Q: What does r2SCAN meta-GGA give for Zn_Hg (next to 2 Se and 2 Te) in Hg₃SeTe₂ in Imm2, orthorhombic (1 out of 15)?
A: The unit cell dimension a is 4.532 angstrom, the cell length b is 13.63 angstrom, the c lattice constant is 6.390 angstrom, the average distance from the dopant site to its 4 nearest neighbors is 2.588 angstrom and the relative change in volume per atom is -1.591 %.

Task: estimate the r2SCAN meta-GGA result for Hf₆AlAs₂ in P6̄2m, hexagonal.
Answer: unit cell dimension a 7.248 angstrom, c lattice constant 3.850 angstrom, crystal density 11.83 g/cm³, mean nearest-neighbor separation 2.765 angstrom and minimum interatomic distance 2.653 angstrom

Task: estimate the r2SCAN meta-GGA result for La substituting for Ca in Ca2Zn7Al in P-4m2 (1 in 8).
Answer: unit cell dimension a 4.167 angstrom, c lattice constant 10.79 angstrom, average distance from the dopant site to its 16 nearest neighbors 3.317 angstrom and relative change in volume per atom 0.693 %

Task: estimate the r2SCAN meta-GGA result for Ta_Hf in Ba₃Hf₂ZrO₉ in P3̄m1, trigonal (1 out of 6).
Answer: unit cell dimension a 5.907 angstrom, c lattice constant 7.237 angstrom, average distance from the dopant site to its 6 nearest neighbors 2.022 angstrom and relative change in volume per atom -0.646 %

Task: estimate the DFT (PBEsol) result for Co_Ni (15-fold site) in Ni₅B₃ in Fmmm, orthorhombic (1 out of 20).
Answer: unit cell dimension a 7.260 angstrom, cell length b 7.265 angstrom, c lattice constant 10.16 angstrom, average distance from the dopant site to its 15 nearest neighbors 2.438 angstrom and relative change in volume per atom -0.149 %

Q: What does r2SCAN meta-GGA give for a two-dimensional crystal of Ge₂PtS₂Te₂?
A: The unit cell dimension a is 3.702 angstrom, the cell length b is 11.48 angstrom and the thickness t measured between outermost atomic centres is 5.985 angstrom.

Task: estimate the DFT (PBEsol) result for Gd_Cd in chalcopyrite cadmium germanium diarsenide (1 out of 8).
Answer: unit cell dimension a 6.026 angstrom, c lattice constant 11.29 angstrom, average distance from the dopant site to its 4 nearest neighbors 2.779 angstrom and relative change in volume per atom 2.163 %

Task: estimate the r2SCAN meta-GGA result for Ag_Ti in Ti₄O₅ in I4/m, tetragonal (1 out of 16).
Answer: unit cell dimension a 6.671 angstrom, c lattice constant 4.150 angstrom, average distance from the dopant site to its 6 nearest neighbors 2.295 angstrom and relative change in volume per atom 2.425 %

Task: estimate the r2SCAN meta-GGA result for Al_Si (4-fold site) in La₂Pd₄AgSi₃ in P4̄m2, tetragonal (1 out of 12).
Answer: unit cell dimension a 4.322 angstrom, c lattice constant 10.23 angstrom, average distance from the dopant site to its 4 nearest neighbors 2.764 angstrom and relative change in volume per atom 0.455 %

Q: What does r2SCAN meta-GGA give for Se substituting for Te in Sc2SbTe in P4/mmm (1 in 8)?
A: The unit cell dimension a is 4.142 angstrom, the c lattice constant is 5.857 angstrom, the average distance from the dopant site to its 6 nearest neighbors is 2.760 angstrom and the relative change in volume per atom is -1.140 %.

Task: estimate the r2SCAN meta-GGA result for I_S (3-fold site) in LaCuS₂ in P2₁/c, monoclinic (1 out of 16).
Answer: unit cell dimension a 6.533 angstrom, cell length b 7.444 angstrom, c lattice constant 7.126 angstrom and relative change in volume per atom 3.635 %

Q: What does r2SCAN meta-GGA give for Cu substituting for Pd in CaMgPd2Ga2 in P-3m1 (1 in 12)?
A: The unit cell dimension a is 4.369 angstrom, the c lattice constant is 6.881 angstrom, the average distance from the dopant site to its 7 nearest neighbors is 2.670 angstrom and the relative change in volume per atom is -0.315 %.

Task: estimate the r2SCAN meta-GGA result for Al_Ge (next to 1 Si and 3 Sn) in Sn₇Ge₂Si₅ in R3m, rhombohedral (1 out of 6).
Answer: unit cell dimension a 4.260 angstrom, c lattice constant 73.95 angstrom, average distance from the dopant site to its 4 nearest neighbors 2.584 angstrom and relative change in volume per atom 0.105 %

Q: What does r2SCAN meta-GGA give for Si_Ga (site 3 of 3) in Ga₃Al₅P₅As₃ in Cm, monoclinic (1 out of 6)?
A: The unit cell dimension a is 25.57 angstrom, the cell length b is 3.916 angstrom, the c lattice constant is 6.803 angstrom, the average distance from the dopant site to its 4 nearest neighbors is 2.364 angstrom and the relative change in volume per atom is -0.541 %.

Task: estimate the r2SCAN meta-GGA result for As substituting for Ge (site 2 of 4) in Sc2Nb3Ge3 in Amm2 (1 in 12).
Answer: unit cell dimension a 5.411 angstrom, cell length b 13.65 angstrom, c lattice constant 7.782 angstrom, average distance from the dopant site to its 11 nearest neighbors 2.879 angstrom and relative change in volume per atom -0.055 %

Task: estimate the r2SCAN meta-GGA result for Fe substituting for Rh (next to 2 Cu, 6 Mg and 6 Rh) in Mg5Rh6Cu in C2/m (1 in 12).
Answer: unit cell dimension a 7.520 angstrom, cell length b 13.04 angstrom, c lattice constant 4.324 angstrom, average distance from the dopant site to its 14 nearest neighbors 2.832 angstrom and relative change in volume per atom 0.657 %